Simulation summary

When CH6Br3MnP (space group P1, #1) is calculated with r2SCAN+rVV10, the mean Bader basin volume V_Bader of Mn is 12.0 Å^3, the mean Bader basin volume V_Bader of C is 13.5 Å^3, the mean Bader basin volume V_Bader of P is 8.5 Å^3, the mean Bader basin volume V_Bader of H is 7.7 Å^3 and the mean Bader basin volume V_Bader of Br is 36.9 Å^3.
We ran r2SCAN shifted to the HSE06 gap on Na4Y3TiS8 (space group R-3m, #166) and found that its RI (long-wavelength limit) is 2.16, its optical dielectric constant is 4.65, its real refractive index (589 nm) is 2.25, its zero-frequency electronic birefringence Δn(0) is 0.123, its optical anisotropy Δn (589 nm) is 0.142 and its direct absorption edge (α = 1 μm⁻¹) is 2.38 eV.
When Tl2Bi2USe6 (space group C2/m, #12) is calculated with r2SCAN+rVV10, the ΔE_f is -0.76 eV per atom.
We ran r2SCAN on CeIrSi2 (space group Cmcm, #63) and found that its DOS at the Fermi level is 0.90 per eV per atom.
We ran HSE06 on C7H12CuN5S3 (space group P2_1/m, #11) and found that its computed smallest direct band-gap energy E_g,dir is 4.46 eV and its computed band gap with SOC is 4.39 eV.
When Mg4Ni2Ga3 (space group C2/m, #12) is calculated with r2SCAN, the mean Bader basin volume V_Bader of Mg is 6.8 Å^3, the mean Bader basin volume V_Bader of Ni is 22.9 Å^3 and the mean Bader basin volume V_Bader of Ga is 25.3 Å^3.
We ran r2SCAN on TaV2Sn (space group P4/mmm, #123) and found that its elastic constant C11 is 212 GPa, its elastic constant C12 is 104 GPa, its elastic constant C13 is 70.0 GPa, its elastic constant C33 is 237 GPa, its elastic constant C44 is 95.8 GPa and its elastic constant C66 is 80.6 GPa.
We ran r2SCAN on Ba3ScSb2O9 (space group P-3m1, #164) and found that its maximum ρλ over the transport axes is 226 ×10⁻¹⁶ Ω m².
When CaLa2Zn4Si4 (space group Immm) is calculated with r2SCAN, the maximum ρλ over the transport axes is 56.3 ×10⁻¹⁶ Ω m².
We ran r2SCAN on Hf3Mn2Ga (space group P4/mmm, #123) and found that its net spin moment is 0.00 μB per atom.
We ran r2SCAN on Ca2Rh2Zn15 (space group R-3m, #166) and found that its ΔE_f is -0.28 eV per atom.
We ran r2SCAN+rVV10 on Cs2KUTe4 (space group P2/m, #10) and found that its effective mass of electrons is 3.50 m_0.